DFT results

Formula	System	Method	Remark	log10 of the rate constant (s⁻¹) for reaction from the adsorbed state at 400 °C
α-cristobalite SiO2(101) slab with 4.9 single Si–OH groups per square nanometer of surface	reaction O-H* + BH3 → O-BH2* + H2 (first ligand exchange), 1.63 nm² cell	transition-state theory on HSE06-D3(BJ)//r2SCAN+rVV10	r2SCAN+rVV10 missed its lab check on barriers	5.4